compound, case, functional, remark, result
W-O cleavage by aqueous HO₂⁻ (O-O bond preserved) in a WO₂(OH)-OWO₂OH cluster representing WO₃, "with 3 extra explicit water molecules and 1 M etchant, route where the new group first attaches to the metal", r²SCAN-D4/SMD//B3LYP-D4, "this method missed its lab check; rough, as its top isn't a saddle; the metal has fewer neighbors than in many solids, so may react far more easily than its film; the metal may hold too few waters; ωB97M-V's barriers on metals are below measured ones; forms with a further bridge, which can be much lower, were left out", Gibbs energy of activation at 25 °C taken as the largest increase from the reactants or any preceding minimum 24.5 kJ mol⁻¹; base-10 logarithm of the per-bond Eyring rate in s⁻¹ at 25 °C and an etchant concentration of 1 mol L⁻¹ 8.5
In–O bond cleavage in In(OH)₂(H₂O)-OIn(OH)₂(H₂O) (a cluster model of In₂O₃) by H₂PO₄⁻ in aqueous solution, "with 3 extra explicit water molecules and 1 M etchant, route where the new group first attaches to the metal", r²SCAN-D4/SMD//B3LYP-D4, "this method missed its lab check; the metal has fewer neighbors than in many solids, so may react far more easily than its film; the metal may hold too few waters; ωB97M-V's barriers on metals are below measured ones; forms with a further bridge, which can be much lower, were left out", Gibbs energy of activation at 25 °C taken as the largest increase from the reactants or any preceding minimum 45.9 kJ mol⁻¹; base-10 logarithm of the per-bond Eyring rate in s⁻¹ at 25 °C and an etchant concentration of 1 mol L⁻¹ 4.7
H₃O⁺-assisted cleavage of the Si–O bond by HF in water for the SiF₃-OSi(OSiH₃)₃ cluster model of SiO₂, "3 additional explicit water molecules, 1 M preassociated etchant, associative pathway", PBE0-D3(BJ)/SMD//B3LYP-D4, this method missed its lab check, Gibbs energy of activation at 25 °C taken as the largest increase from the reactants or any preceding minimum 59.6 kJ mol⁻¹; decadic logarithm of the Eyring–Polanyi rate per bond in s⁻¹ at 25 °C with the pre-formed etchant complex at 1 mol dm⁻³ 2.3
"rupture of the Si–N linkage of Si(NH₂)₃-N(SiH₃)₂, a molecular model of silicon nitride, by HF together with acetic acid in aqueous medium", "3 additional explicit water molecules, 1 M preassociated etchant, associative pathway", r²SCAN-D4/SMD//B3LYP-D4, "this method missed its lab check; probably overstates the barrier, as another protonated group would leave first; another path, with a much lower barrier, may be taken instead; ωB97M-V's Si-N barriers are far below those from measured etch rates", "effective activation Gibbs energy at 25 °C (maximum rise above the lowest preceding minimum, reactants and off-path minima included) 83.1 kJ mol⁻¹; decadic logarithm of the Eyring–Polanyi rate per bond in s⁻¹ at 25 °C with the pre-formed etchant complex at 1 mol dm⁻³ -1.8"
the aqueous cleavage of the Si-N bond of Si(NHSiH3)(OH)2-NHSiH3 (a cluster model of silicon nitride) by water, "3 further explicit waters, in pure water, associative path", LC-ωPBE-D3(BJ)/SMD//B3LYP-D4, this method missed its lab check; ωB97M-V's Si-N barriers are far below those from measured etch rates, Gibbs energy of activation at 25 °C taken as the largest increase from the reactants or any preceding minimum 91.7 kJ mol⁻¹; lg(k/s⁻¹) per bond from Eyring theory in pure H2O at 25 °C -3.3
Si–N bond cleavage in Si(NH₂)₃-NHBH₂ (a cluster model of SiBN) by OH⁻ in aqueous solution, "plus 3 explicit H2O, etchant conc. 1 M, proceeding associatively", ωB97M-V/SMD//B3LYP-D4, this method missed its lab check; ωB97M-V's Si-N barriers are far below those from measured etch rates, Gibbs energy of activation at 25 °C taken as the largest increase from the reactants or any preceding minimum 68.2 kJ mol⁻¹; base-10 logarithm of the per-bond Eyring rate in s⁻¹ at 25 °C and an etchant concentration of 1 mol L⁻¹ 0.8; per-bond log_10(k_TST/L mol⁻¹ s⁻¹) at 25 °C in the dilute limit 0.8
the aqueous cleavage of the Si-C bond of Si(OH)3-CH3 (a cluster model of a low-k organosilicate) by water, "3 further explicit waters, in pure water, an alternative to the lowest path found, direct path with no adduct", PBE0-D3(BJ)/SMD//B3LYP-D4, this method missed its lab check, Gibbs energy of activation at 25 °C taken as the largest increase from the reactants or any preceding minimum 201.8 kJ mol⁻¹
aqueous Hf–N bond cleavage by H₂O₂ (O–O bond intact) in the Hf(OH)₃-NHHf(OH)₃ cluster model of an oxidized hafnium nitride surface, "with 3 extra explicit water molecules and 1 M etchant, route where the new group first attaches to the metal", ωB97M-V/SMD//B3LYP-D4, "this method missed its lab check; the metal has fewer neighbors than in many solids, so may react far more easily than its film; the metal may hold too few waters; ωB97M-V's barriers on metals are below measured ones; forms with a further bridge, which can be much lower, were left out", Gibbs energy of activation at 25 °C taken as the largest increase from the reactants or any preceding minimum 61.6 kJ mol⁻¹; base-10 logarithm of the per-bond Eyring rate in s⁻¹ at 25 °C and an etchant concentration of 1 mol L⁻¹ 2.0
the aqueous oxidation of the Si-Si bond of Si(BH3⁻)(SiH3)(OH)-SiH3 (a cluster model of silicon with boron) by H2O2, "3 further explicit waters, etchant at 1 mol/L, one-step oxidation", LC-ωPBE-D3(BJ)/SMD//B3LYP-D4, this method missed its lab check, Gibbs energy of activation at 25 °C taken as the largest increase from the reactants or any preceding minimum 155.0 kJ mol⁻¹; base-10 logarithm of the per-bond Eyring rate in s⁻¹ at 25 °C and an etchant concentration of 1 mol L⁻¹ -14.4
reaction in water of the HF₂⁻ anion with the silicon nitride model compound Si(NH₂)₃-NH₂ to break the Si–N bond, "plus 3 explicit H2O, etchant conc. 1 M, proceeding associatively", LC-ωPBE-D3(BJ)/SMD//B3LYP-D4, this method missed its lab check; ωB97M-V's Si-N barriers are far below those from measured etch rates, Gibbs energy of activation at 25 °C taken as the largest increase from the reactants or any preceding minimum 33.1 kJ mol⁻¹; base-10 logarithm of the per-bond Eyring rate in s⁻¹ at 25 °C and an etchant concentration of 1 mol L⁻¹ 7.0
Si-N cleavage reaction in the SiN_x wet etch by aqueous HF (model cluster Si(NH₂)₃-NHSiH₃), "plus 3 explicit H2O, etchant conc. 1 M, proceeding associatively", ωB97M-V/SMD//B3LYP-D4, "this method missed its lab check; probably overstates the barrier, as another protonated group would leave first; ωB97M-V's Si-N barriers are far below those from measured etch rates", Gibbs energy of activation at 25 °C taken as the largest increase from the reactants or any preceding minimum 61.5 kJ mol⁻¹; base-10 logarithm of the per-bond Eyring rate in s⁻¹ at 25 °C and an etchant concentration of 1 mol L⁻¹ 2.0
"aqueous cleavage of the Si-O bond of SiF-O at a corner of the cage Si4O6, whose other corners bear H (a cluster model of SiO2) by HF2⁻", "plus 3 explicit H2O, etchant conc. 1 M, proceeding associatively", PBE0-D3(BJ)/SMD//B3LYP-D4, this method missed its lab check, Gibbs energy of activation at 25 °C taken as the largest increase from the reactants or any preceding minimum 37.7 kJ mol⁻¹; base-10 logarithm of the per-bond Eyring rate in s⁻¹ at 25 °C and an etchant concentration of 1 mol L⁻¹ 6.2
water-mediated B–F bond cleavage in aqueous [B(OH)₃–F]⁻, "3 further explicit waters, in pure water, dissociative path", ωB97M-V/C-PCM//B3LYP-D4, this method missed its lab check, Gibbs energy of activation at 25 °C taken as the largest increase from the reactants or any preceding minimum 37.0 kJ mol⁻¹; lg(k/s⁻¹) per bond from Eyring theory in pure H2O at 25 °C 6.3
aqueous cleavage of the Ga-N bond of [Ga(OH)3-NH2]⁻ (a cluster model of GaN in an alkali) by F⁻, "3 additional explicit waters, etchant concentration 1 mol L⁻¹, via initial coordination of the entering ligand to the metal, not the lowest route located", r²SCAN-D4/SMD//B3LYP-D4, "this method missed its lab check; continuum solvation is poor at so high a charge; the metal has fewer neighbors than in many solids, so may react far more easily than its film; the metal may hold too few waters; ωB97M-V's barriers on metals are below measured ones", Gibbs energy of activation at 25 °C taken as the largest increase from the reactants or any preceding minimum 41.9 kJ mol⁻¹
the aqueous cleavage of the Si-O bond of SiF3-OB(OH)2 (a cluster model of borosilicate glass) by HF with H3O⁺, "3 further explicit waters, etchant at 1 mol/L, its parts already together, an alternative to the lowest path found, associative path", PBE0-D3(BJ)/SMD//B3LYP-D4, this method missed its lab check, Gibbs energy of activation at 25 °C taken as the largest increase from the reactants or any preceding minimum 50.7 kJ mol⁻¹
"splitting of the silicon–nitrogen bond of Si(OH)₂-NH in the Si(OH)₂NH(SiH₂NH)₃ ring, a molecular model of silicon nitride, through H₃O⁺-mediated acid hydrolysis in water", "plus 3 explicit H2O, etchant conc. 1 M, proceeding associatively", ωB97M-V/SMD//B3LYP-D4, this method missed its lab check; ωB97M-V's Si-N barriers are far below those from measured etch rates, Gibbs energy of activation at 25 °C taken as the largest increase from the reactants or any preceding minimum 41.1 kJ mol⁻¹; base-10 logarithm of the per-bond Eyring rate in s⁻¹ at 25 °C and an etchant concentration of 1 mol L⁻¹ 5.6; per-bond log_10(k_TST/L mol⁻¹ s⁻¹) at 25 °C in the dilute limit 5.6